First-principles data

| Crystal | Case | Method | Net spin on all the La atoms [electrons] | Net spin on all the Nb atoms [electrons] | Net spin on all the O atoms [electrons] | Net spin on all the Zr atoms [electrons] |
|---|---|---|---|---|---|---|
| monoclinic ZrO2 | La–Nb complex (La_Zr–Nb_Zr), charge -1, spin 1/2, about C1 symmetry | DFT-HSE06 | 0.00 | 0.75 | 0.20 | 0.05 |